Simulation summary

According to r²SCAN, Ba2MgAu4Sn3 (P-4m2) has an imaginary part of the interband dielectric function at 3 eV of 10 and an imaginary part of the interband dielectric function at 5 eV of 6.2.